With DFT-r2SCAN, we obtain for an O atom (bonded to 3 Ga; to 4 Ga without the defect; 2.87 Å from the defect) at an O vacancy with one H 2.9 Å away (charge -1; as H on metal; the missing O was bonded to 3 Ga; the metals nearest to the vacant site are Ga at 1.3 Å, Ga at 1.6 Å, Ga at 2.6 Å, Ga at 3.5 Å and Ga at 3.5 Å) in glassy Ga2O3 (remark: such values missed their lab check; a learned potential made the glass; metals trap two of the electrons) a quadrupole coupling C_Q of ¹⁷O of 4.83 MHz and a field-gradient asymmetry η of 0.44.
Calculations on an O atom (bonded to 3 In; to 4 In without the defect; 3.58 Å from the defect) at interstitial H (charge -1; as a hydroxyl; nearest metals In at 2.3 Å, In at 2.7 Å, In at 2.7 Å, In at 2.8 Å and In at 3.1 Å) in glassy In2O3 with LAK on r²SCAN geometries (remark: such values missed their lab check; a learned potential made the glass; it may ionize in a larger cell; metals trap two of the electrons, and in HSE06 such forms are almost never as stable as charge +1; includes a lasting rearrangement of the glass; the sign means little, as η is near 1) yield a quadrupole coupling C_Q of ¹⁷O of 4.02 MHz.
Calculations on an O atom (neighbours Ga at 1.86 Å (which has 5 O), Zn at 2.03 Å (5 O), In at 2.10 Å (6 O); 2.85 Å from the defect) at interstitial H (charge -1; as H on metal; nearest metals Zn at 1.7 Å, Zn at 2.0 Å, In at 2.4 Å, In at 2.8 Å and Ga at 3.6 Å) in amorphous indium gallium zinc oxide with an atomic ratio of In:Ga:Zn = 2:3:1 with LAK on r²SCAN geometries (remark: such values missed their lab check; a learned potential made the glass; usually not the lowest form at this charge; includes a lasting rearrangement of the glass) yield a quadrupole coupling C_Q of ¹⁷O of 4.33 MHz and a field-gradient asymmetry η of 0.40.
With LAK on r²SCAN geometries, we obtain for an O atom (of a hydroxyl; neighbours Ga at 1.93 Å (which has 5 O), In at 2.21 Å (6 O), Ga at 2.34 Å (5 O); H at 0.983 Å; 0.98 Å from the defect) at interstitial H (charge +1; as a hydroxyl; nearest metals Ga at 2.4 Å, In at 2.6 Å, Ga at 2.8 Å, Ga at 2.9 Å and In at 3.0 Å) in indium gallium oxide (amorphous, 2 In per 1 Ga) (remark: such values missed their lab check; a learned potential made the glass; the sign means little, as η is near 1) a quadrupole coupling C_Q of ¹⁷O of -5.48 MHz and a field-gradient asymmetry η of 0.89.
Calculations on an O atom (bonded to 2 In, 1 Ga and 1 Zn; 3.51 Å from the defect) at an O vacancy (charge 0; the missing O was bonded to 1 In, 1 Ga and 1 Zn; nearest metals Zn at 1.5 Å, Ga at 1.7 Å, In at 2.5 Å, In at 3.1 Å and Ga at 3.4 Å) in amorphous In-Ga-Zn oxide (In:Ga:Zn = 3:2:1) with LAK on r²SCAN geometries (remark: such values missed their lab check; a learned potential made the glass) yield a quadrupole coupling C_Q of ¹⁷O of -2.80 MHz.
With HSE06 on r²SCAN geometries, we obtain for an O atom (bonded to 2 In, 1 Ga and 1 Zn; 3.51 Å from the defect) at interstitial H (charge -1; as a hydroxyl; nearest metals Ga at 2.4 Å, In at 2.6 Å, In at 2.7 Å, In at 2.7 Å and In at 3.2 Å) in amorphous indium gallium zinc oxide with an atomic ratio of In:Ga:Zn = 10:1:1 (remark: such values missed their lab check; a learned potential made the glass; metals trap two of the electrons, and in HSE06 such forms are almost never as stable as charge +1; includes a lasting rearrangement of the glass) a quadrupole coupling C_Q of ¹⁷O of 2.50 MHz.
Calculations on an O atom (bonded to 1 Ga and 3 Zn at 1.86 to 2.16 Å) in amorphous indium gallium zinc oxide with an atomic ratio of In:Ga:Zn = 2:1:3 (pristine, quenched model 6) with DFT-r2SCAN (remark: such values missed their lab check; a learned potential made the glass; the sign means little, as η is near 1) yield a quadrupole coupling C_Q of ¹⁷O of 3.54 MHz and a field-gradient asymmetry η of 0.99.
With HSE06 on r²SCAN geometries, we obtain for an O atom (bonded to 3 In and 2 Zn at 1.96 to 2.37 Å) in amorphous In-Zn oxide (In:Zn = 1:3) (defect-free, quenched sample 5) (remark: such values missed their lab check; a learned potential made the glass; the sign means little, as η is near 1) a quadrupole coupling C_Q of ¹⁷O of -2.78 MHz.
With DFT-r2SCAN, we obtain for an O atom (bonded to 4 Zn at 1.89 to 2.18 Å) in gallium zinc oxide (amorphous, 1 Ga per 5 Zn) (pristine, quenched model 4) (remark: such values missed their lab check; a learned potential made the glass) a quadrupole coupling C_Q of ¹⁷O of 2.40 MHz and a field-gradient asymmetry η of 0.89.
Calculations on an O atom (bonded to 3 In at 2.08 to 2.13 Å) in indium gallium oxide (amorphous, 1 In per 1 Ga) (pristine, quenched model 7) with HSE06 on r²SCAN geometries (remark: such values missed their lab check; a learned potential made the glass) yield a quadrupole coupling C_Q of ¹⁷O of 6.28 MHz.
With HSE06 on r²SCAN geometries, we obtain for an O atom (bonded to 3 Ga and 1 Zn at 1.85 to 2.19 Å) in gallium zinc oxide (amorphous, 5 Ga per 1 Zn) (pristine, quenched model 8) (remark: such values missed their lab check; a learned potential made the glass; the sign means little, as η is near 1) a quadrupole coupling C_Q of ¹⁷O of 2.02 MHz.
With DFT-r2SCAN, we obtain for an O atom (bonded to 2 In and 2 Ga at 1.97 to 2.46 Å) in amorphous In-Ga-Zn oxide (In:Ga:Zn = 1:2:1) (defect-free, quenched sample 7) (remark: such values missed their lab check; a learned potential made the glass) a quadrupole coupling C_Q of ¹⁷O of -2.00 MHz and a field-gradient asymmetry η of 0.52.
Calculations on an O atom (bonded to 3 Ga; 3.52 Å from the defect) at an O vacancy holding two H (charge +2; as one H on metal and a hydroxyl; the missing O was bonded to 3 Ga; nearest metals Ga at 2.0 Å, Ga at 2.1 Å, Ga at 2.3 Å, Ga at 2.8 Å and Ga at 3.1 Å) in indium gallium oxide (amorphous, 1 In per 2 Ga) with DFT-r2SCAN (remark: such values missed their lab check; a learned potential made the glass) yield a quadrupole coupling C_Q of ¹⁷O of 6.38 MHz and a field-gradient asymmetry η of 0.33.
With DFT-r2SCAN, we obtain for an O atom (bonded to 2 Ga and 1 Zn; 2.93 Å from the defect) at an O vacancy (charge 0; the missing O was bonded to 2 Ga and 1 Zn; nearest metals Ga at 1.5 Å, Ga at 1.6 Å, Zn at 2.4 Å, Zn at 3.1 Å and Ga at 3.2 Å) in gallium zinc oxide (amorphous, 2 Ga per 1 Zn) (remark: such values missed their lab check; a learned potential made the glass) a quadrupole coupling C_Q of ¹⁷O of 3.02 MHz and a field-gradient asymmetry η of 0.65.
Calculations on an O atom (bonded to 1 In, 2 Ga and 1 Zn; 2.93 Å from the defect) at an O vacancy with one H 2.9 Å away (charge -1; as H on metal; the missing O was bonded to 3 In; the metals nearest to the vacant site are In at 1.9 Å, In at 1.9 Å, In at 2.0 Å, Zn at 2.9 Å and Ga at 3.5 Å) in amorphous phase of InGaZnO4 (3 K/ps quench) with DFT-r2SCAN (remark: such values missed their lab check; a learned potential made the glass; metals trap two of the electrons, and in HSE06 such forms are almost never as stable as charge +1; includes a lasting rearrangement of the glass) yield a quadrupole coupling C_Q of ¹⁷O of 3.39 MHz and a field-gradient asymmetry η of 0.78.
Calculations on an O atom (bonded to 1 In and 3 Zn; 3.69 Å from the defect) at interstitial H (charge -1; as a hydroxyl; nearest metals Zn at 2.2 Å, In at 2.3 Å, In at 2.4 Å, In at 2.6 Å and Zn at 2.7 Å) in indium zinc oxide (amorphous, 2 In per 1 Zn) with HSE06 on r²SCAN geometries (remark: such values missed their lab check; a learned potential made the glass; it may ionize in a larger cell; metals trap two of the electrons, and in HSE06 such forms are almost never as stable as charge +1; includes a lasting rearrangement of the glass) yield a quadrupole coupling C_Q of ¹⁷O of -2.67 MHz.